First-principles data

Q: What does GGA-PBEsol give for the (001) surface of HfGaAl (P4/nmm) (14.0 Å film)?
A: The work function Φ is 4.24 eV.

Task: estimate the PET-MAD-S 1.6 (machine-learned potential) result for Te substituting for Se (site 4 of 7) in Ta2Mo2SSe7 (Pm) (1 in 14) (remark: doubtful: it includes the strain energy of another functional's geometry).
Answer: energy of substitution 0.78 eV

Q: What does PET-MAD-S 1.6 (machine-learned potential) give for Sc3Ru2Al (P4/mmm)?
A: The bulk modulus is 107 GPa.

Task: estimate the SG4 result for the (11-20) surface of Ag3Al (R-3m) (7.2 Å film) (remark: doubtful: it includes the strain energy of another functional's geometry).
Answer: surface energy γ 1.16 J m-2

Q: What does r²SCAN give for neutral In on the Sc site (InSc) (site 3 of 6) in YSc6InN8 (R3m) (48-atom cell, from the pure elements)?
A: The formation energy is 4.71 eV.

Task: estimate the GGA-PBEsol result for Rh substituting for Ag (RhAg) in chalcopyrite AgAlS2 (I-42d) (1 in 10) (remark: doubtful).
Answer: calculated widest DOS gap near the Fermi level E_F 0.396 eV
In experiments on undoped AgAlS2 (chalcopyrite, I-42d), the band gap is 3.13 eV.

Task: estimate the r²SCAN result for CoPdZn6 (P4/mmm).
Answer: unit-cell edge length a 3.750 Å and c 7.476 Å

Task: estimate the EAM (force field) result for MgZrCo2 (Fm-3m).
Answer: lowest optical phonon frequency at Γ (imaginary shown as negative) 170.2 cm^-1

Task: estimate the r²SCAN result for a (110)-oriented HfRhPdSn surface (F-43m) (6.9 Å film).
Answer: work function Φ 4.16 eV

Task: estimate the r²SCAN result for In5GaP5Sb (Pmm2).
Answer: unit-cell edge length a 4.192 Å, lattice constant b 4.196 Å and c 17.86 Å

Q: What does HSE06 give for rhombohedral Sb?
A: The density of states within about 0.4 eV of the Fermi energy is 0.127 states/eV per atom.

Q: What does PET-MAD-S 1.6 (machine-learned potential) give for Mg3BePo4 (P-43m)?
A: The G_H is 14.97 GPa, the isotropic Young's modulus in the Voigt–Reuss–Hill (VRH) scheme is 39.20 GPa, the largest normal-mode wavenumber at the simulation cell's Brillouin-zone center is 369.7 cm^-1, the energy of mixing ΔE_mix (reference states: BePo and MgPo, both in space group F-43m) is 34.24 meV atom⁻¹, the Hill-averaged Poisson ratio is 0.309 and the longitudinal wave velocity of the polycrystalline aggregate is 3.091 km s⁻¹.